Simulation summary

SiOCH, modeled as methylated amorphous SiO<sub>2</sub> with 2.8 Si-CH<sub>3</sub> and 1.4 OH per nm², reaction CF3COOH → O2CCF3* + H* (opening one of the surface's Si-O bonds), in-plane cell area 1.45 nm², pressure of the gas 10 Pa by transition-state theory on HSE06-D3(BJ)//r2SCAN+rVV10 (remark: r2SCAN+rVV10 missed its lab check on sticking probabilities; one patch of a glass that a learned potential made; the slab may have a lower form; with estimated vibrations) => log10 of the rate constant of the reaction from the adsorbed state in s⁻¹ (250 °C) -4.0
amorphous Si<sub>3</sub>N<sub>4</sub>, surface groups: 4.3 NH<sub>2</sub>/nm² + 4.3 NH/nm², reaction [C2H3O2]* + Hf(NEtMe)4 → NEtMe* + [C2H3O2]Hf(NEtMe)3 (Hf(NEtMe)4 = tetrakis(ethylmethylamido)hafnium) at a full inhibitor layer of acetic acid (bound by AcOH + NH2* → C2H3O2* + NH3; 4.3 per nm²), in-plane cell area 1.16 nm², pressure of the gas 10 Pa by transition-state theory on rev-vdW-DF2//r2SCAN+rVV10 (remark: not checked against measurements; crowded by its periodic images; from a constrained structure, not a true saddle; its edge-sharing tetrahedra may be unusually reactive; one patch of a glass that a learned potential made; the slab has a lower form; with estimated vibrations) => log10 of the rate constant of the reaction from the adsorbed state in s⁻¹ (250 °C) -17.7
clean Ru(0001), reaction Ru(PhEt)(Et-chd) → Ru(PhEt)* + Et-chd* (Ru(PhEt)(Et-chd) = (1-ethyl-1,4-cyclohexadiene)(ethylbenzene)ruthenium) at a full inhibitor layer of pyridine (bound by pyridine → pyridine*; 2.5 per nm²), in-plane cell area 1.57 nm², pressure of the gas 10 Pa by transition-state theory on rev-vdW-DF2//r2SCAN+rVV10 (remark: not checked against measurements; from a constrained structure, not a true saddle; its electronic state is in doubt; the inhibitors move aside, over an unknown barrier; with estimated vibrations) => log10 of the rate constant of the reaction from the adsorbed state in s⁻¹ (250 °C) -32.2